With HSE06 on r²SCAN geometries, we obtain for an O atom (bonded to 3 Ga; 2.02 Å from the defect) at an O vacancy (charge 0; the missing O was bonded to 3 Ga; nearest metals Ga at 1.4 Å, Ga at 1.7 Å, Ga at 2.4 Å, Zn at 3.4 Å and Zn at 3.7 Å) in a-Ga-Zn-O (cation ratio Ga:Zn = 1:2) (remark: such values missed their lab check; a learned potential made the glass; includes a lasting rearrangement of the glass) a NQCC C_Q for ¹⁷O of 5.69 MHz.
With r²SCAN, we obtain for an O atom (bonded to 3 In, 1 Ga and 1 Zn; to 2 In and 1 Ga without the defect; 3.88 Å from the defect) at an O vacancy (charge +2; the missing O was bonded to 3 In and 1 Zn; nearest metals In at 2.1 Å, In at 2.4 Å, In at 2.7 Å, Zn at 2.8 Å and Zn at 3.4 Å) in amorphous indium gallium zinc oxide with an atomic ratio of In:Ga:Zn = 2:1:3 (remark: such values missed their lab check; a learned potential made the glass; includes a lasting rearrangement of the glass) a NQCC C_Q for ¹⁷O of -1.98 MHz and a quadrupolar asymmetry of 0.59.
Calculations on an O atom (bonded to 4 In at 2.12 to 2.38 Å) in a-In-Ga-O (cation ratio In:Ga = 2:1) (defect-free, melt-quenched sample 3) with LAK on r²SCAN geometries (remark: such values missed their lab check; a learned potential made the glass) yield a NQCC C_Q for ¹⁷O of 1.90 MHz.
Calculations on an O atom (bonded to 1 Ga and 2 Zn; 3.58 Å from the defect) at interstitial H (charge -1; as H on metal; nearest metals Ga at 1.7 Å, Zn at 1.7 Å, Zn at 2.7 Å, Ga at 3.3 Å and Ga at 3.3 Å) in glassy InGaZnO$_4$ with r²SCAN (remark: such values missed their lab check; a learned potential made the glass; usually not the lowest form at this charge; includes a lasting rearrangement of the glass) yield a NQCC C_Q for ¹⁷O of 5.49 MHz and a quadrupolar asymmetry of 0.34.
With r²SCAN with semicore states, we obtain for an O atom (bonded to 1 In and 3 Zn at 1.97 to 2.27 Å) in amorphous indium gallium zinc oxide with an atomic ratio of In:Ga:Zn = 5:1:3 (defect-free, melt-quenched sample 5) (remark: such values missed their lab check; a learned potential made the glass) a NQCC C_Q for ¹⁷O of -1.58 MHz.
With HSE06 on r²SCAN geometries, we obtain for an O atom (bonded to 1 In and 3 Zn; 3.65 Å from the defect) at interstitial H (charge +1; as a hydroxyl; nearest metals Zn at 2.5 Å, Ga at 2.5 Å, Zn at 2.5 Å, In at 2.7 Å and In at 2.7 Å) in amorphous In-Ga-Zn oxide (In:Ga:Zn = 2:1:2) (remark: such values missed their lab check; a learned potential made the glass; includes a lasting rearrangement of the glass) a NQCC C_Q for ¹⁷O of -2.12 MHz.
With r²SCAN, we obtain for an O atom (bonded to 4 Zn; 2.97 Å from the defect) at interstitial H (charge -1; as a hydroxyl; nearest metals Zn at 2.4 Å, Ga at 2.4 Å, Zn at 2.5 Å, Zn at 2.7 Å and Zn at 2.7 Å) in amorphous Ga-Zn oxide (Ga:Zn = 1:5) (remark: such values missed their lab check; a learned potential made the glass; metals trap two of the electrons, and in HSE06 such forms are almost never as stable as charge +1; includes a lasting rearrangement of the glass) a NQCC C_Q for ¹⁷O of 3.12 MHz and a quadrupolar asymmetry of 0.35.
Calculations on an O atom (neighbours Ga at 1.82 Å (which has 4 O), Ga at 1.90 Å (3 O), Zn at 1.96 Å (4 O); 3.5 Å from the defect) at an O vacancy (charge 0; the missing O was bonded to 3 Ga; nearest metals Ga at 1.5 Å, Ga at 1.9 Å, Ga at 2.1 Å, Zn at 3.2 Å and Zn at 3.6 Å) in a-Ga-Zn-O (cation ratio Ga:Zn = 1:1) with HSE06 on r²SCAN geometries (remark: such values missed their lab check; a learned potential made the glass; includes a lasting rearrangement of the glass) yield a NQCC C_Q for ¹⁷O of 5.17 MHz and a quadrupolar asymmetry of 0.63.
With r²SCAN with semicore states, we obtain for an O atom (bonded to 3 Ga at 1.88 to 1.92 Å) in a-Ga-Zn-O (cation ratio Ga:Zn = 5:1) (defect-free, melt-quenched sample 6) (remark: such values missed their lab check; a learned potential made the glass) a NQCC C_Q for ¹⁷O of 6.53 MHz.
With LAK on r²SCAN geometries, we obtain for an O atom (bonded to 2 In and 1 Ga; 3.57 Å from the defect) at interstitial H (charge +1; as a hydroxyl; nearest metals In at 2.8 Å, Zn at 2.8 Å, In at 2.9 Å, Ga at 3.4 Å and In at 3.7 Å) in amorphous In-Ga-Zn oxide (In:Ga:Zn = 10:1:1) (remark: such values missed their lab check; a learned potential made the glass; includes a lasting rearrangement of the glass) a NQCC C_Q for ¹⁷O of 5.09 MHz.
Calculations on an O atom (bonded to 4 In at 2.15 to 2.47 Å) in amorphous In-Ga-Zn oxide (In:Ga:Zn = 4:1:1) (defect-free, quenched sample 6) with r²SCAN with semicore states (remark: such values missed their lab check; a learned potential made the glass) yield a NQCC C_Q for ¹⁷O of -2.11 MHz.
With LAK on r²SCAN geometries, we obtain for an O atom (bonded to 3 In at 1.99 to 2.13 Å) in glassy In$_2$O$_3$ (defect-free, melt-quenched sample 5) (remark: such values missed their lab check; a learned potential made the glass) a NQCC C_Q for ¹⁷O of 3.39 MHz.
Calculations on an O atom (bonded to 2 Ga and 1 Zn; 3.81 Å from the defect) at an O vacancy with one H 4.0 Å away (charge -1; as H on metal; the missing O was bonded to 2 Ga and 2 Zn; the metals nearest to the vacant site are Ga at 1.3 Å, Zn at 1.8 Å, Zn at 2.0 Å, Zn at 3.1 Å and Ga at 3.6 Å) in amorphous indium gallium zinc oxide with an atomic ratio of In:Ga:Zn = 1:3:6 with LAK on r²SCAN geometries (remark: such values missed their lab check; a learned potential made the glass; metals trap two of the electrons, and in HSE06 such forms are almost never as stable as charge +1; includes a lasting rearrangement of the glass) yield a NQCC C_Q for ¹⁷O of 4.07 MHz.
Calculations on an O atom (bonded to 3 In; 2.69 Å from the defect) at two interstitial H from a split H2 (charge 0; as one H on metal and a hydroxyl; the metals nearest to either H are In at 1.8 Å, Zn at 2.3 Å, In at 2.6 Å, In at 2.8 Å and In at 3.2 Å) in a-In-Zn-O (cation ratio In:Zn = 5:1) with r²SCAN (remark: such values missed their lab check; a learned potential made the glass) yield a NQCC C_Q for ¹⁷O of 2.91 MHz and a quadrupolar asymmetry of 0.56.
With r²SCAN, we obtain for an O atom (bonded to 2 In and 1 Ga; 3.75 Å from the defect) at an O vacancy (charge 0; the missing O was bonded to 2 In and 2 Zn; nearest metals Zn at 1.6 Å, Zn at 1.8 Å, In at 1.8 Å, In at 2.5 Å and Zn at 3.7 Å) in amorphous indium gallium zinc oxide with an atomic ratio of In:Ga:Zn = 3:1:1 (remark: such values missed their lab check; a learned potential made the glass) a NQCC C_Q for ¹⁷O of 4.74 MHz and a quadrupolar asymmetry of 0.57.
With LAK on r²SCAN geometries, we obtain for an O atom (bonded to 3 Ga at 1.84 to 1.91 Å) in a-In-Ga-O (cation ratio In:Ga = 1:2) (defect-free, melt-quenched sample 8) (remark: such values missed their lab check; a learned potential made the glass) a NQCC C_Q for ¹⁷O of 5.51 MHz.